Calculated properties

pentaniobium trisilicide (space group I4/mcm, No. 140) / r²SCAN / blueshift of the highest-frequency Raman-active mode under 1% linear compression: 20.1 1/cm